Computed values

| Formula | System | Functional | Remark | Result |
|---|---|---|---|---|
| an O vacancy near the interface of amorphous HfO2 on amorphous InGaZn4O7 | 0.6 Å into the amorphous InGaZn4O7 from interface 1 | DFT (r2SCAN) | one site in one model; one charge is only metastable; the glass itself may hold the carrier; a nearby site is lower; a lower state of another sort isn't counted; includes a wider rearrangement of the stack; a lower structure may be missing; the same calculation in HSE06 missed its lab check | E(+2/0) − EV, with EV of amorphous InGaZn₄O₇ 1.98 eV |
| Sn replacing Zn, plus added H, near the interface of an amorphous Al₂O₃ layer on amorphous InGaZn₄O₇ | 2.3 Å from interface 1 on the amorphous InGaZn₄O₇ side | HISS | one site in one model; one charge is only metastable; the glass itself may hold the carrier; the same calculation in HSE06 missed its lab check | E(+3/+2) − EV, with EV of amorphous InGaZn₄O₇ 3.64 eV |